Simulation summary

At the WC level, a neutral niobium-on-copper antisite in tetragonal Nb2MoCu (P4/mmm, #123) (32-atom cell) shows a density of states within about 0.4 eV of the Fermi energy of 0.778 states/eV per atom. At the DFT (PBEsol) level, a chromium atom occupying a titanium lattice site in B1 TiC (6.25% Cr) shows a density of states within about 0.4 eV of the Fermi energy of 0.289 states/eV per atom. At the DFT (PBEsol) level, a silver atom occupying an iridium lattice site (4-fold site) in orthorhombic La2Ir3CuP4 (C222, #21) (1 in 9) (remark: doubtful: it relaxed to a cell whose proportions differ from the given one's by over 8%) shows a density of states within about 0.4 eV of the Fermi energy of 0.350 states/eV per atom. According to DFT (PBEsol), a carbon atom occupying a nitrogen lattice site (3-fold site) in triclinic FeN4 (P-1, #2) (1 in 28) has a density of states within about 0.4 eV of the Fermi energy of 0.289 states/eV per atom, a DOS spin polarization near EF of -34.01 %, a M_tot per cell of 1.871 Bohr magnetons and a largest atomic spin magnetic moment of 0.415 Bohr magnetons.